Cr8B3C (P422) by r²SCAN (remark: doubtful: the reference from which the result counts may be unsound) -> ΔHf -0.09 eV per atom
GaCu2Ca2 (C2/c, #15) by r²SCAN -> ΔHf -0.29 eV per atom
GaLaSe2 (Pm, #6) by GGA-PBEsol -> ΔHf -1.42 eV per atom
Ga4In3Ge2 (P-62m, #189) by GGA-PBEsol -> ΔHf 0.05 eV per atom